## AlB3Sb4 (space group Cm, monoclinic)
PET-OMat-S (machine-learned potential) results
volume: 21.1 Å^3/atom

## Zn3Ag2 (space group R-3m, rhombohedral)
r2SCAN+SOC results
volume: 15.2 Å^3/atom

## cubic BP, under biaxial strain of -1.2% in the (111) plane
PBEsol on HSE06 bands+SOC results
μn (directional avg., T = 300 K): 1241 cm2/V·s
average electron mobility μe parallel to the strain plane at 300 K: 1153 cm2/V·s
300 K electron mobility, perpendicular to the plane of strain: 1418 cm2/V·s
one-third of the trace of the hole mobility tensor at 300 K: 1633 cm2/V·s
μp (∥ strained plane, avg., 300 K): 2054 cm2/V·s
component of the hole mobility tensor normal to the strained plane at 300 K: 790.3 cm2/V·s
experiment: unstrained BP (adamantine, F-43m): hole mobility 500 cm²/(V s) (300 K, Hall mobility); unstrained BP (zincblende, F-43m): electron mobility 120 cm²/(V s)

## RhBa4AsBrCl (space group P2/m, monoclinic), +2% axial strain along [010] at fixed cross-section
r2SCAN results
lowest q = 0 optical phonon frequency ν_opt (minus sign if imaginary): 21.96 1/cm

## InAgNiMg (space group F-43m, cubic)
MACE-MPA-0 (machine-learned potential) results
formation energy: -0.13 eV atom⁻¹

## H3SBr (space group R3m, rhombohedral)
optB88-vdW results
remark: without LO-TO splitting
ω_max(Γ): 2175 1/cm

## ordered ScAl0.5Ga0.5 (space group Fm-3m, cubic)
MS2 results
DOS within ~0.2 eV of EF: 0.390 states/eV per atom
average Fermi velocity: 3.361 10⁵ m/s

## LuYO2H2 (space group P-4m2, tetragonal)
vdW-DF2 results
mh* (harmonic average over directions): 1.596 m0

## ordered MgS0.2Se0.8 (space group Immm, orthorhombic)
HSE06 results
remark: doubtful
conduction-band effective mass: 0.29 m0

## ZnPt2TiLa (space group I-4m2, tetragonal), under biaxial strain of +2.25% in the (100) plane
SevenNet-l3i5 (machine-learned potential) results
remark: without LO-TO splitting
ω_max(Γ): 196 1/cm

## PbCl2 (space group P2_1/m, monoclinic), (100)-plane biaxial strain: +1.5%, cell clamped out of plane
PBEsol results
remark: without LO-TO splitting
ω_max(Γ): 186 1/cm

## Au3Zr (space group P6_3/mmc, hexagonal)
EAM (force field) results
remark: without LO-TO splitting
ω_max(Γ): 146 1/cm

## Al3PtHf2 (space group Cmmm, orthorhombic)
r2SCAN results
crystallographic density Dx: 10.21 g/cm^3
mean nearest-neighbor separation: 2.832 Å
unit-cell parameter a: 4.028 Å
b-axis lattice constant: 12.46 Å
c lattice constant: 4.103 Å
avg. NN distance at the Hf site (12 neighbors): 2.916 Å

## ordered ZnS0.25Se0.75 (space group P3m1, trigonal), at 4.5 GPa
r2SCAN results
remark: without LO-TO splitting
ω_max(Γ): 340 1/cm

## Li3NbS3Te (space group R3m), +2% biaxial strain in the (0001) plane, other dimensions held
PET-OMat-S (machine-learned potential) results
ΔE vs. the undeformed cell: 1.794 meV per atom
mean in-plane stress σ∥ (positive = tensile): 0.456 GPa

## BaSrO2 (space group Pmma)
rigid-ion Morse (force field) results
volume: 19.1 Å^3/atom

## PdPtMg4Ge2 (space group P-6m2, hexagonal)
PBEsol results
lowest q = 0 optical phonon frequency ν_opt (minus sign if imaginary): 69.21 1/cm

## Al4InPAs4 (space group R3m, rhombohedral), under uniaxial strain of +1.5% in the [0001] direction
PBEsol+D3(BJ) results
calculated band gap Eg: 0.79 eV

## Ru3CuNi2Pt2 (space group Fmmm, orthorhombic), under biaxial strain of +2% in the (001) plane
LDA results
DOS within ~0.2 eV of EF: 1.598 states/eV per atom

## GaPt2Mg2 (space group C2/m, monoclinic)
rev-vdW-DF2 results
DOS within ~0.4 eV of EF: 0.321 states/eV per atom

## AgLa2Sr (space group P4mm, tetragonal)
r2SCAN results
remark: doubtful
average Fermi velocity: 2.577 10⁵ m/s

## AgLaSeS (space group P3m1, trigonal)
HSE06 results
crystallographic density Dx: 5.407 g/cm^3
mean nearest-neighbor separation: 2.699 Å
unit-cell parameter a: 4.335 Å
c lattice constant: 20.25 Å
avg. NN distance at the La site (6 neighbors): 2.953 Å

## In2Ga2Sb3As (space group P3m1)
optB86b-vdW results
formation energy: -0.06 eV atom⁻¹

## Mg2Cd2SSe3 (space group Amm2, orthorhombic)
CAM-B3LYP results
lowest q = 0 optical phonon frequency ν_opt (minus sign if imaginary): 43.27 1/cm

## MoTe3S8 (space group R-3m)
r2SCAN+rVV10 results
DOS within ~0.4 eV of EF: 0.200 states/eV per atom
spin polarisation in the vicinity of the Fermi level: 86.12 %
highest phonon frequency at q = 0 for the cell used in the calculation: 306.8 1/cm
max. atomic spin moment ms: 1.592 μ_B

## HgCd2Se3 (space group Cc, monoclinic), (001)-plane biaxial strain: +1.5%, cell clamped out of plane
PBEsol results
lowest q = 0 optical phonon frequency ν_opt (minus sign if imaginary): 27.22 1/cm

## GaInPAs (space group Pmm2, orthorhombic), under uniaxial strain of -3.6% in the [001] direction
PET-OMat-S+D3(BJ) (machine-learned potential) results
volume: 23.9 Å^3/atom

## RhIr (space group R-3m, rhombohedral)
HSE06 results
DOS within ~0.2 eV of EF: 0.823 states/eV per atom
average Fermi velocity: 7.899 10⁵ m/s

## YIrP2 (space group I-4m2)
PBEsol results
elastic stiffness coefficient c13: 120.1 GPa
elastic stiffness coefficient c33: 266.6 GPa
elastic stiffness coefficient c44: 93.20 GPa
Poisson's ratio (Voigt–Reuss–Hill average): 0.300
longitudinal wave speed cL in a polycrystal: 5.418 km s⁻¹
vt (polycrystal): 2.894 km s⁻¹

## BiNO2F6 (space group Cmmm, orthorhombic), at 1.5 GPa
rVV10 results
volume: 13.4 Å^3/atom

## PbSrLi2Sb2 (space group P-3m1, trigonal)
PBEsol+D3(BJ) results
conduction-band effective mass: 0.14 m0

## Al3P2As (space group Pmn2_1, orthorhombic)
PBEsol results
remark: without LO-TO splitting
ω_max(Γ): 448 1/cm